Computed values

Na2ScCrSe4 (sodium scandium chromium selenide) [P2/m], Cl at the Se position (next to 1 Cr, 3 Na and 2 Sc), 1 out of 16 by hybrid DFT (HSE06) (remark: doubtful) → computed widest gap near the Fermi level 1.268 eV
Hf2TiIrO8 [Cmm2], (100) surface, 10.0 Å film by HISS → work function 6.82 eV
La-Pd-Ga compound LaPd2Ga [R-3m], (11-20) surface, 8.8 Å thin film by rev-vdW-DF2 (remark: doubtful: it includes the strain energy of another functional's geometry) → surface energy 1.27 J/m²
Zn2TiO4 (zinc titanium oxide) [Imma] by vdW-DF-C09 → computed widest gap near the Fermi level 1.545 eV, computed gap between filled and empty levels 1.545 eV [experiment: Zn2TiO4 (cubic inverse spinel, Fd-3m): optical gap = 3.56 eV (direct Tauc plot, phase assigned within multiphase powder, diffuse reflectance Tauc plot)]
Au2GeSb [Pmmn] by DFT (PBEsol) → bulk modulus 101 GPa
HgAs2 (mercury arsenide) [P-3m1], (10-11) surface, 11.1 Å thin film by DFT (PBEsol) → surface energy 0.51 J/m²
CuMn2Se4 [Fd-3m], neutral Mn-on-Cu antisite, 28-atom cell by DFT (r2SCAN) → mean outward shift of the defect site's first shell of neighbours 0.064 Å, largest shift of a host atom 0.066 Å
Ba-Ni compound BaNi3 [R-3m], (10-10) surface, 11.7 Å thin film by r2SCAN+rVV10 → work function 3.22 eV
SbH4Br [P4/nmm] by HSE06+D3 → computed band gap 4.40 eV
TlCdSb (thallium cadmium antimonide) [Pnma], (010) surface, 4.9 Å thin film by hybrid DFT (HSE06) → ionization potential 4.07 eV
Ta3Se4 [P63/m], (11-20) surface, 10.0 Å film by SCAN+rVV10 (remark: doubtful: it includes the strain energy of another functional's geometry) → surface energy 1.58 J/m²
Sr-Au-Ag-Sn compound Sr2Au4AgSn3 [P-4m2], neutral missing Sr atom, 30 atoms per supercell, pure elements as reference by SevenNet-0 (machine-learned potential) → defect formation energy 2.55 eV
IrRhZnSi (iridium rhodium zinc silicide) [F-43m], (110) surface, 8.4 Å thin film by HSEsol → density of states within about 0.2 eV of the Fermi level 0.340 states/eV per atom
Mo4GaSe8 (molybdenum gallium selenide) [I-4m2], Te at the Se position (3-fold site), 1 out of 16 by hybrid DFT (HSE06) → density of states within about 0.4 eV of the Fermi level 0.043 states/eV per atom, spin polarisation near the Fermi level -42.04 %, net spin moment of the cell 2 μB, largest spin moment on one atom 0.237 μB
Ti3Zr3GeSi2 [P31m], neutral missing Ti atom, supercell size: 27 atoms by DFT (r2SCAN) → density of states within about 0.4 eV of the Fermi level 0.787 states/eV per atom
Ca-Pd compound Ca5Pd2 [P-1], Ti at the Ca position (4-fold site), 1 out of 20 by hybrid DFT (HSE06) → substitution energy 1.57 eV
YBaBSe4 [P21/m], I at the Se position (site 1 of 3), 1 out of 16 by hybrid DFT (HSE06) → substitution energy 1.03 eV
LuCuO3 (lutetium copper oxide) [Pnma], (100) surface, 9.1 Å thin film by r2SCAN+D3(BJ)-ATM → electron affinity 5.78 eV
GeSb2Te4 [R3m], In at the Sb position (site 2 of 2), 1 out of 8 by DFT (LDA) (remark: doubtful: it includes the strain energy of another functional's geometry) → substitution energy -0.47 eV
Zn-In-Ga compound Zn6InGa8 [R-3], neutral missing Ga atom (next to 6 Ga, 1 In and 3 Zn), supercell size: 30 atoms by hybrid DFT (HSE06) → density of states within about 0.4 eV of the Fermi level 0.292 states/eV per atom
TaK3Se2Po2 [Fmm2], Te at the Po position, 1 out of 8 by r2SCAN+D3(BJ) → computed widest gap near the Fermi level 1.638 eV, computed gap between filled and empty levels 1.638 eV
Mg-Y-Ru compound MgY6Ru5 [Immm], (001) surface, 14.4 Å thin film by r2SCAN+SOC → work function 3.51 eV
roterbärite (BiPdCuSe3), (001) surface, 13.3 Å thin film by rMS-RPBEl → ionization potential 4.86 eV
AlZn2NO2 [Cmc21], (100) surface, 9.5 Å thin film by DFT (r2SCAN) → electron affinity 3.30 eV